Computed values

Within r²SCAN-D4/SMD//B3LYP-D4 with no outer waters, the aqueous equilibrium [Ba(H2O)9]²⁺ + C2H4O7P2⁴⁻ ⇌ [Ba(C2H4O7P2)(H2O)6]²⁻ + 3 H2O (ligand, in any protonation state: 1-hydroxyethane-1,1-diphosphonate) (remark: the same calculation in ωB97M-V/SMD missed its lab check; the method's mean absolute error on like measurements is 8.8 log units) is found to have a log₁₀ K_bind (25 °C) of 18.1.

the antipolar Pbca polymorph of Hf₀.₅Zr₀.₅O₂ co-substituted with lanthanum (6.25% of metal sites) and gallium (6.25% of metal sites) and compensated by oxygen vacancies (3.12% of oxygen sites) (zero stress, one Hf₁₄Zr₁₄La₂Ga₂O₆₂ special quasirandom structure (SQS)) was studied in HSE06 on r²SCAN+rVV10 geometries (remark: not checked against measurements), where its offset of the highest occupied level from that of the polar Pca2_1 phase, aligned at the anions equals 0.05 eV and its E_CBM − E_CBM(polar Pca21 phase), aligned at the anions equals 0.37 eV.